Calculated properties

Q: What does TASK give for CsRbLiAlH6 (P3m1) (remark: doubtful)?
A: The hole effective mass (harmonic mean over directions) is 1.432 m0.

Q: What does DFT (PBEsol) give for Zn5S2Te3 (I-4m2)?
A: The hole effective mass (harmonic mean over directions) is 0.233 m0, the VRH shear modulus G is 26.82 GPa, the aggregate Young's modulus Y (VRH) is 69.94 GPa, the elastic stiffness c11 is 104.3 GPa and the elastic stiffness c12 is 29.32 GPa.

Q: What does HSE06 hybrid DFT give for Li4Br2IClF4 (Amm2) (remark: doubtful)?
A: The hole effective mass (harmonic mean over directions) is 1.024 m0.

Q: What does WC give for SrBiS2Cl (C2/m)?
A: The hole effective mass (harmonic mean over directions) is 2.552 m0.

Task: estimate the WC result for Hf2N2Te (Immm).
Answer: hole effective mass (harmonic mean over directions) 0.648 m0

Task: estimate the r2SCAN meta-GGA result for SrCa3Se8 (P2) (remark: doubtful).
Answer: hole effective mass (harmonic mean over directions) 0.913 m0

Q: What does DFT (PBEsol) give for Pb2MgS3 (lead magnesium sulfide) (P-3m1)?
A: The hole effective mass (harmonic mean over directions) is 0.224 m0, the VRH shear modulus G is 32.69 GPa, the aggregate Young's modulus Y (VRH) is 84.05 GPa, the elastic stiffness c11 is 99.97 GPa and the elastic stiffness c12 is 42.32 GPa.

Task: estimate the DFT (PBEsol) result for Ag2Al2TeSe3 (C2).
Answer: hole effective mass (harmonic mean over directions) 0.283 m0, VRH shear modulus G 17.84 GPa, aggregate Young's modulus Y (VRH) 48.54 GPa, maximum zone-centre vibrational frequency of the computational cell 348.0 cm-1, energy of mixing ΔE_mix (reference states: AgAlTe2 and AgAlSe2, both in space group I-42d) 9.233 meV atom⁻¹ and Hill-averaged Poisson ratio 0.360

Q: What does r2SCAN meta-GGA give for LiSrP (lithium strontium phosphide) (P4/nmm)?
A: The hole effective mass (harmonic mean over directions) is 0.369 m0.

Q: What does vdW-DF3-opt1 give for Cd8S6TeSe (Pm)?
A: The hole effective mass (harmonic mean over directions) is 0.265 m0.

Q: What does mBEEF give for Ba2GeO4 (Ama2) (remark: doubtful)?
A: The hole effective mass (harmonic mean over directions) is 3.019 m0.

Q: What does rVV10 give for Y2Br4ICl (Cm)?
A: The hole effective mass (harmonic mean over directions) is 1.294 m0, the VRH shear modulus G is 6.54 GPa, the aggregate Young's modulus Y (VRH) is 16.99 GPa and the Hill-averaged Poisson ratio is 0.299.

Task: estimate the r2SCAN meta-GGA result for RbAu3Te2 (rubidium gold telluride) (P-3m1).
Answer: hole effective mass (harmonic mean over directions) 0.553 m0

Q: What does LAK give for CdAl4Sb4Te (R3m)?
A: The hole effective mass (harmonic mean over directions) is 0.224 m0.

Task: estimate the DFT (PBEsol) result for Cu3In2GaO6 (C2/m) (remark: doubtful).
Answer: hole effective mass (harmonic mean over directions) 4.361 m0

Q: What does MS-B86bl give for CaZr2SeO8 (Cmmm)?
A: The hole effective mass (harmonic mean over directions) is 2.711 m0.